Simulation summary

Calculations on Pt6Ir4AlCo [Amm2] with DFT (r2SCAN) (remark: not the ground state; doubtful: the cells may be in different spin or electronic states, so their differences needn't come from the stated change) yield an enthalpy of mixing ΔH_mix from the Cmmm end members Pt3Ir2Al and Pt3Ir2Co of -1.568 meV per atom.